Calculated properties

r2SCAN run on rhombohedral Ba4IrO6 (space group #167) finished: elongation of the Wulff polyhedron = 1.34, Wulff shape flatness = 1, area fraction of the dominant facet family in the Wulff shape = 39 %, area-averaged γ of the equilibrium crystal shape (ECS) = 0.78 J m⁻², 5 nm particle formation energy = -2.274 eV atom⁻¹, ECS sphericity = 0.933
r2SCAN run on monoclinic B3Ni4 finished: elongation of the Wulff polyhedron = 1.09, Wulff shape flatness = 1.031, area fraction of the dominant facet family in the Wulff shape = 20 %, area-averaged γ of the equilibrium crystal shape (ECS) = 2.23 J m⁻², 5 nm particle formation energy = -0.132 eV atom⁻¹, ECS sphericity = 0.94